DFT results

| crystal | system | theory | remark | result |
|---|---|---|---|---|
| amorphous SiO2 with 4.1 OH per nm² | tricarbonyl(cycloheptatriene)molybdenum adsorbed on a full inhibitor layer of acetic acid (bound by AcOH + OH* → C2H3O2* + H2O; 3.4 per nm²), less one molecule per cell,, 1.45 nm² cell | transition-state theory on rev-vdW-DF2//r²SCAN+rVV10 | not checked against measurements; one patch of a glass that a learned potential made; the slab has a lower form; with estimated vibrations | Arrhenius activation energy of molecular desorption at 250 °C 0.58 eV; decadic logarithm of the molecular desorption rate constant in s⁻¹ at 150 °C 11.0; decadic logarithm of the molecular desorption rate constant in s⁻¹ at 250 °C 12.4 |
| elementary step AlH₃Cl* + * → AlH₃* + Cl* on Ru(0001) | - | harmonic transition-state theory on optB88-vdW//rev-vdW-DF2 | the same calculation in rev-vdW-DF2 missed its lab check on barriers; DFT didn't follow the whole path | log10 of the forward rate constant in s⁻¹ at 200 °C 4.5; log10 of the forward rate constant in s⁻¹ at 300 °C 6.0; log10 of the forward rate constant in s⁻¹ at 400 °C 6.9; log10 of the reverse rate coefficient in s⁻¹ per surface site at 300 °C, for unit coverages of the reacting species 9.3 |